Na4H4TeS3 (P1) by HSE06 -> theoretical Eg^dir 2.009 eV
monoclinic Ga2Se3, ε_biax = +1.6% in the (001) plane by DD-r2SCANH -> theoretical Eg^dir 2.397 eV; vs lab value: unstrained Ga2Se3 (β, Cc): band gap = 1.98 eV (300 K, electrical)
6R-PbI2 (R-3m) by GW (G0W0@PBE) -> theoretical Eg^dir 3.171 eV; vs lab value: PbI2 (P-3m1): band gap = 2.32 eV (298 K, direct)
SnLiNaF6 (P312) by QSGW -> theoretical Eg^dir 11.90 eV
ordered Zr0.75Ti0.25S2 (R-3m), P = 2 GPa by rVV10 -> theoretical Eg^dir 0.210 eV
GaBP2 (P-4m2), uniaxial strain ε = -0.8% along [100] by HSEsol -> theoretical Eg^dir 1.341 eV
In2SbGaAlAs5 (Cm), +4.5% uniaxial strain along [001], other dimensions held by HSE06 -> theoretical Eg^dir 1.081 eV
TlPF6 (R-3m), ε_biax = -0.8% in the (0001) plane by PBEsol -> theoretical Eg^dir 6.132 eV
Rb2Sc2F4Br3Cl (I4mm), -3% biaxial strain in the (001) plane by HSE06 -> theoretical Eg^dir 5.159 eV
Sb4O2S2TeSe (Cm) by HSE06+D3(BJ) -> theoretical Eg^dir 1.263 eV
WHfK2O6 (Fm-3m) by r2SCAN50 -> theoretical Eg^dir 6.624 eV
ZnHg2Cd2S5 (Imm2) by HSE06 -> theoretical Eg^dir 1.356 eV
ThCaRb2O4 (P2/m) by MS1 -> theoretical Eg^dir 3.778 eV
Zn2Be2MgSe5 (R3m) by TASK -> theoretical Eg^dir 3.646 eV
CdZnBe2S4 (Pc), keeping the Be2ZnCdSe4 lattice by PBEsol -> theoretical Eg^dir 2.310 eV
ZnBaO2 (P3121) by HSE06 -> theoretical Eg^dir 3.959 eV
YK2O6Br (Fm-3m), keeping the K2YO6I lattice by DD-r2SCANH+SOC -> theoretical Eg^dir 3.341 eV
InNa3P2O8 (C2/m) by M08-SO -> theoretical Eg^dir 8.739 eV
NbRhSn (F-43m), +1.5% uniaxial strain along [111] by r2SCAN -> theoretical Eg^dir 1.082 eV
ZrBa6Se8 (Fm-3m) by HSE06 -> theoretical Eg^dir 2.779 eV
zinc-blende InN by r2SCANh -> theoretical Eg^dir 0.511 eV; vs lab value: band gap = 0.61 eV (zincblende, direct)
Sr2ScO3Cl (P4/nmm) by PBEsol -> theoretical Eg^dir 4.191 eV
α-quartz GeO2 (P3121), strained +4.5% in shear between [1-100] and [11-20] by PBEsol+D3 -> theoretical Eg^dir 3.534 eV; vs lab value: unstrained GeO2 (hexagonal, quartz type, P3121): band gap = 6.6 eV
GaPtNb (F-43m) by HSE06 -> theoretical Eg^dir 1.092 eV